ωB97M-V//ωB97X-D3(BJ) run on gaseous Ir(CO)(PH3), name: carbonyl(phosphine)iridium (remark: not checked against measurements; unsure, as CCSD(T) disagrees; includes a large, rough spin-orbit shift) finished: VEA = 0.42 eV, adiabatic electron affinity E_ea = 0.86 eV
LC-ωPBE-D3(BJ)/SMD//B3LYP-D4 run on rupture of the Si–O bond in the Si(OH)₂-O moiety of the Si(OH)₂O(SiH₂O)₂ ring (a cluster mimicking strained SiO₂) by H₃PO₄ in aqueous medium, with 3 extra explicit water molecules and 1 M etchant, via an associative route (remark: this method missed its lab check) finished: Gibbs energy ΔG of the post-reactive complex relative to the reactants at infinite separation (25 °C) = 7.3 kJ mol⁻¹
ωB97M(2)//PBE0-D3(BJ) run on the gas-phase reaction CH3N(CH3)CH2CHNCH3 → HN(CH3)2 + CH2CHNCH2 (remark: not checked against measurements) finished: enthalpy change for the reaction at 298 K = 86.5 kJ mol⁻¹
r2SCAN+rVV10//rev-vdW-DF2 run on surface reaction CH₃_ads → CH₂_ads + H_ads on CoAl(110), Al/Co termination (remark: the same calculation in rev-vdW-DF2 missed its lab check; the slab's lower magnetic state isn't used) finished: reaction barrier measured from the adsorbed reactant = 0.43 eV
PBE0-D3(BJ) run on the gas-phase reaction SnMe3(NH2) → SnMe3 + NH2 finished: r(Sn-N), leaving ligand, reactant geometry = 2.046 Å, summed Wiberg-Mayer bond order to the departing ligand = 0.83, relaxed force constant of the bond that breaks = 249 N/m, QTAIM charge of the leaving ligand in the reactant = -0.57 e, electronic bond dissociation energy without fragment relaxation = 331 kJ mol⁻¹
DFT-PBEsol run on alpha-Ga2O3 [R-3c], As on O's site, charge -1 finished: nearest-neighbor As–Ga distance (2 Ga atoms) = 2.20 Å, force constant k of the As–Ga stretch (2 nearest Ga atoms) = 16.2 eV/Å², 3rd to 4th shortest As–Ga interatomic distance = 2.27 Å, radial force constant per pair for the 3rd to 4th shortest As–Ga distances = 12.4 eV/Å²
rev-vdW-DF2 run on 6-atom antimony nucleus on the surface of monolayer MoS₂, most stable configuration found, no reaction with the surface (remark: the same calculation in r2SCAN+rVV10 missed its lab check) finished: energy gain per atom on clustering of isolated adatoms (positive if clustering is favourable) = 2.03 eV, adatom detachment energy (one atom, final state an isolated adatom) = 2.53 eV, E_bind per atom, free-atom reference (positive = stable) = 2.53 eV, fragmentation energy into adsorbed clusters of 4 and 2 atoms = 1.17 eV, fragmentation energy into adsorbed clusters of 3 and 3 atoms = 2.38 eV
r2SCAN-D4//ωB97X-D3(BJ) run on gas-phase dissociative electron attachment e⁻ + thd → (CH3)3CC(O)CHCO + tBu⁻, parent molecule: the neutral radical of the 2,2,6,6-tetramethyl-3,5-heptanedionato ligand (remark: not checked against measurements) finished: 0 K thermochemical threshold energy = 0.93 eV
DFT-r2SCAN run on 4H-SiC, O-for-C substitution (OC), polytype 4H, h site of the C sublattice, defect charge +1, spin moment 1 μ_B finished: shortest O–Si interatomic distance = 1.83 Å, radial force constant of the shortest O–Si pair = 3.3 eV/Å², distance from O to each of its 2nd to 3rd closest Si neighbors = 1.85 Å, bond-stretching force constant between oxygen and each of its 2nd to 3rd closest silicon atoms = 2.4 eV/Å², distance between O and its 4th closest Si neighbour = 2.59 Å, k_stretch(O–Si) for the 4th nearest Si = 2.7 eV/Å²
DFT-r2SCAN run on hexagonal ZnO [P6₃mc], wurtzite, (11-22)[-1-123] shear, all other stress components relaxed finished: strain perpendicular to the slip plane at a shear strain of 21% = 2.8 %, strain perpendicular to the slip plane at a shear strain of 24.5% = 3.3 %, strain perpendicular to the slip plane at a shear strain of 26.2% = 3.6 %, strain perpendicular to the slip plane at a shear strain of 28% = 3.8 %
LAK run on Nb4CoSi [P4/mcc], r2SCAN structure finished: average Fermi velocity = 2.48 ×10⁵ m/s
rev-vdW-DF2 run on CCHCHCHCCHC* + O* → CCHCCHCHCC* + OH* step on the (10-11) surface of Ru (remark: not checked against measurements) finished: reaction energy with each species adsorbed separately = 0.70 eV
r2SCAN+rVV10 run on one Fe atom on unsupported monolayer 1H-MoS₂ with a 21.8° tilt boundary of pentagon-heptagon pairs, S-S bonded (remark: this method missed its lab check) finished: maximum binding energy over all sites, relative to the free atom (positive = bound) = 5.56 eV, E_TS (through-sheet penetration, free atom = 0) = -4.54 eV, adsorption energy at the most stable site relative to bulk Fe, negative if more stable than the bulk = -0.68 eV, transition-state energy for passing through the sheet, relative to bulk Fe = 0.34 eV, energy change from an adatom on the pristine sheet to the most stable site = -3.49 eV, energy at the top of the pass-through path measured from the adatom state on the pristine monolayer = -2.47 eV
transition-state theory on rev-vdW-DF2//r2SCAN+rVV10 run on SiOCH, modeled as methylated amorphous SiO₂ with 2.8 Si-CH₃ and 1.4 OH per nm², reaction O-H* + GeCl4 → O-GeCl3* + HCl, A = 1.45 nm², P = 10 Pa (remark: this method missed its lab check on sticking probabilities; one patch of a glass that a learned potential made; the slab may have a lower form) finished: activation energy of the reaction from the adsorbed state, from the local Arrhenius slope at 250 °C = 0.95 eV, log10 k_fwd (k_fwd in s⁻¹, adsorbed reactant) at 250 °C = 2.2, log10(k_−1/s⁻¹) for the reverse step at 250 °C = 3.6, log10 of the reaction probability per surface collision at 250 °C = -10.6
DFT-r2SCAN run on monoclinic (P21/c) ZrO2, stress-free finished: shortest cell edge in the pseudocubic setting = 5.156 Å, intermediate-length cell edge in the pseudocubic setting = 5.220 Å, longest pseudocubic axis = 5.337 Å
r2SCAN with semicore states run on In-Ga-Zn oxide (amorphous, 2:1:1 metal atomic ratio), O atom (bonded to 2 In, 1 Ga and 1 Zn at 1.85 to 2.27 Å), quenched structure 7, no defects (remark: such values missed their lab check; a learned potential made the glass) finished: oxygen-17 quadrupolar coupling C_Q = 1.20 MHz
DFT-PBEsol run on Ti-segregated Ru(0001)/wz-AlN(000-1) coincidence interface, N-terminated, Γ = 1/0.76 atoms/nm², 4:3 interface supercell, twisted by 30°, AlN lattice strained 0.5% and 0.5% (remark: the same calculation in r2SCAN missed its lab check; an idealized interface, with no sites tried inside the AlN; includes a transfer of charge that parted faces wouldn't have) finished: Rice-Wang change in work of separation per solute atom, solute on the AlN fracture surface (negative if embrittling) = -3.48 eV
DFT-r2SCAN run on a-InGaZnO₄ at a low density of 5.53 g/cm³, O atom (bonded to 2 In and 2 Ga; 3.26 Å from the defect) at interstitial H (charge +1; as a hydroxyl; nearest metals Zn at 2.4 Å, Zn at 2.4 Å, Zn at 2.4 Å, Ga at 2.4 Å and In at 2.7 Å) (remark: not checked against measurements; a learned potential made the glass; without the cell's charged background, about 0.2 eV higher per unit of positive charge; with the core hole its sign may differ) finished: initial-state O 1s core-level shift (CLS) from the mean O binding energy in the defect-free film = 0.88 eV, initial-state ΔBE(O 1s) vs. the same atom without the defect = 0.01 eV
RPBE//rev-vdW-DF2 run on elementary step SiCl₂I* → SiCl₂* + I* on the Ni-terminated (100) surface of δ-Ni₂Si (axes b < a < c) (remark: a bond is so stretched that an adsorbate may be little more than its pieces) finished: reaction barrier measured from the adsorbed reactant = 0.21 eV
HSE06 ΔSCF on r2SCAN+rVV10 geometries run on hydroxylated monoclinic HfO₂(-111) surface (2.3 terminal OH/nm², 2.3 bridging OH/nm²), F atom (in F5W; bonded to W; F-W 1.85 Å) of the adsorbed product of the step O-H* + WF6 → O-WF5* + HF, coverage = 0.76/nm2 (remark: not checked against measurements; the product may have lower forms) finished: ΔBE(F 1s) vs. F bonded to W in WF₆(g) = -3.61 eV
scalar-relativistic r2SCAN run on free pair of neutral iron and indium atoms, lowest-energy state found, separate α and β spatial orbitals finished: 2M_S at R = 0.8 Å = 1, 2M_S at R = 1 Å = 5, 2M_S at R = 1.1 Å = 5, 2M_S at R = 2 Å = 3
r2SCAN+rVV10 run on wurtzite GaN with Ca on 25% of the cation sites and Ta on 12.5% of the cation sites, stress-free, one quasi-random Ga30Ca12Ta6N48 cell, uniform polarization reversal through the layered hexagonal structure (remark: this method missed its lab check; real films switch at far lower fields) finished: E_c,int from the path's maximum slope, forward direction = 21.2 MV/cm, intrinsic coercive field from max. dE/dP along the path, backward switching = 21.5 MV/cm
HSE06 on r2SCAN geometries run on In-Ga-Zn oxide (amorphous, 5:1:6 metal atomic ratio), O atom (bonded to 3 In and 1 Zn; 3.74 Å from the defect) at an O vacancy holding two H (charge 0; as two H on metals; the missing O was bonded to 1 In and 3 Zn; nearest metals Zn at 1.9 Å, Zn at 1.9 Å, In at 2.1 Å, Zn at 2.2 Å and In at 3.6 Å) (remark: such values missed their lab check; a learned potential made the glass; the sign means little, as η is near 1) finished: oxygen-17 quadrupolar coupling C_Q = -1.77 MHz
harmonic transition-state theory on r2SCAN+rVV10//rev-vdW-DF2 run on CH₃C(O)CHC(CH₂)O* + O* → CH₂C(O)CHC(CH₂)O* + OH* step on the (111) surface of Pt (remark: the same calculation in rev-vdW-DF2 missed its lab check on barriers; the barrier may be too low, as DFT didn't follow the whole path) finished: log10 k_fwd (s⁻¹ per site, unit coverages) at 200 °C = 2.4, log10 k_fwd (s⁻¹ per site, unit coverages) at 300 °C = 4.0, log10 k_fwd (s⁻¹ per site, unit coverages) at 400 °C = 5.2, 300 °C reverse rate constant per site at unit coverages, log10(k/s⁻¹) = 3.7